DFT results

DFT-PBEsol predicts that Se_As in c-boron arsenide (charge +1) has a nearest-neighbor Se–B distance (4 B atoms) of 2.10 angstrom and a k_stretch(Se–B) for the 4 nearest B atoms of 5.2 eV/Å².